one Sr atom on free-standing monolayer 1H-WS2 with one S vacancy in the upper face by RPBE on r2SCAN+rVV10 geometries (remark: the same calculation in r2SCAN+rVV10 missed its lab check) -> depth of the deepest binding site below the free-atom energy (positive if bound) 2.52 eV, energy at the penetration transition state, referenced to the free atom 7.87 eV, ΔE_min (ref. adatom on pristine sheet) -2.29 eV, E_TS for penetration vs. adatom on the pristine sheet 8.10 eV
clean Ni(100) surface after uptake of 4.2 N atoms/nm², 0.96 nm^2 surface supercell by rev-vdW-DF2//r2SCAN+rVV10 (remark: its electronic state is in doubt; r2SCAN+rVV10 missed its lab check on level shifts) -> work function Φ 5.44 eV, work function change relative to the unmodified surface 0.25 eV
Si(100)-2×1 slab with the dangling bond of every dimer atom saturated by one H, reaction Si-H* + SiMe3(NHSiMe3) → Si-SiMe3* + SiMe3(NH2) (ligand exchange on a hydrogen-ended surface), slab area 1.18 nm² per cell by r2SCAN+rVV10 (remark: so low a frequency is only rough) -> transition-state ν_imag (lower bound) 73 1/cm
Cu2O(100) with 5.6 bridging OH per nm² (a model of copper's native oxide) versus amorphous SiO2 with 4.1 OH per nm², initial uptake of WCl5 with no inhibitor, precursor at 10 Pa by transition-state theory on rev-vdW-DF2//r2SCAN+rVV10 (no better than guessing on published processes) (remark: this method missed its lab check on sticking probabilities; first steps on ideal surfaces, not a film's selectivity; one patch of a glass that a learned potential made; the slab has a lower form; this approach missed its lab check on selectivity) -> log₁₀ of the uptake-rate ratio of oxidized Cu to SiO2 at 250 °C 1.3, log₁₀ of the uptake-rate ratio of oxidized Cu to SiO2 at 400 °C 2.0, log₁₀ of the uptake-rate ratio of oxidized Cu to SiO2 at 550 °C 2.3
low-density amorphous InGaZnO4 (5.24 g/cm³), O atom (bonded to 2 In and 1 Zn; to 3 In and 1 Zn without the defect; 2.58 Å from the defect) at an O vacancy (charge +2; the missing O was bonded to 2 In and 2 Zn; nearest metals Zn at 2.3 Å, In at 2.5 Å, Zn at 3.1 Å, Ga at 3.3 Å and In at 3.3 Å) by HSE06 on r2SCAN geometries (remark: such values missed their lab check; a learned potential made the glass) -> C_Q (e²qQ/h) of ¹⁷O 4.88 MHz
wurtzite Ga0.75Sc0.25N containing 8.33 at.% boron relative to total cations, zero external stress, single Ga32Sc12B4N48 SQS cell, concerted ferroelectric switching via layered hexagonal geometry by r2SCAN+rVV10 -> volume per cation site (TS) 22.77 Å³, c/a (TS) 1.422, computed band gap (at the transition state) 1.94 eV
layered hexagonal (held flat) AlN with Ca on 12.5% of the cation sites and Hf on 12.5% of the cation sites, stress-free, one quasi-random Al36Ca6Hf6N48 cell by DFT-PBEsol (remark: not checked against measurements) -> energy relative to the wurtzite phase 126.4 meV per formula unit
elementary step CH2NH* → CHNH* + H* at the Si/Ti-terminated (0001) surface of Ti5Si3 by harmonic transition-state theory on r2SCAN+rVV10//rev-vdW-DF2 (remark: the same calculation in rev-vdW-DF2 missed its lab check on barriers; run without spin, with rev-vdW-DF2's change with spin added; the program warned about an electronic state) -> log10(k_f/s⁻¹) at 200 °C 8.6, log10(k_f/s⁻¹) at 300 °C 9.4, log10(k_f/s⁻¹) at 400 °C 10.0, log10 of the reverse reaction rate per site in s⁻¹ at unit coverages and 300 °C -5.3, log10 of the reactive uptake coefficient per gas-surface collision at T = 300 °C 0.0
polar orthorhombic (Pca21) Hf0.5Zr0.5O2 with Bi on 18.8% of the cation sites and compensating vacancies on 4.69% of the O sites, stress-free, one quasi-random Hf13Zr13Bi6O61 cell, uniform polarization reversal with the polar and spacer layers swapping roles by DFT-PBEsol (remark: the same calculation in r2SCAN+rVV10 missed its lab check; includes an atom's hop to another site; real films switch at far lower fields) -> intrinsic coercive field from the maximum slope of the switching path, forward 10.8 MV/cm, intrinsic coercive field for backward switching, from the steepest slope of the energy path 6.4 MV/cm
monoclinic (P21/c) ZrO2 with Al on 3.12% and Gd on 3.12% of cation sites and compensating vacancies on 1.56% of O sites, fully relaxed Zr30AlGdO63 supercell, one special quasi-random structure by DFT (LDA) -> mean static dielectric constant at fixed strain 19.5, ε_min^S (static, smallest principal value) 16.4, second-largest principal static permittivity at constant strain 20.4, maximum principal value of the clamped static dielectric tensor (constant strain) 21.6
monoclinic HfO2 (No. 14), Ca–Si defect pair (Ca_Hf–Si_Hf), charge -2, C1 symmetry, local vibrational mode: the 2nd highest of 2 by PBEsol at r2SCAN's lattice (remark: its lab check passed, but had no case like this; the structure may be metastable in r2SCAN) -> harmonic wavenumber 843 1/cm
o-phase Hf0.5Zr0.5O2 with W(001) top and bottom electrodes, model's 20 Zr atoms bonded to seven O in the orthorhombic Hf0.5Zr0.5O2 in a stack by PBEsol on r2SCAN geometries (remark: atoms' shifts narrowly missed their lab check; one small model of the interface; the shift's zero is unsure by a few tenths of an eV) -> mean initial-state Zr 3d binding-energy shift (relative to the mean line 3 to 5.5 Å from the metal in the orthorhombic Hf0.5Zr0.5O2) 0.10 eV, lowest initial-state Zr 3d binding-energy shift (relative to the mean line 3 to 5.5 Å from the metal in the orthorhombic Hf0.5Zr0.5O2) -0.36 eV, highest initial-state Zr 3d binding-energy shift (relative to the mean line 3 to 5.5 Å from the metal in the orthorhombic Hf0.5Zr0.5O2) 0.45 eV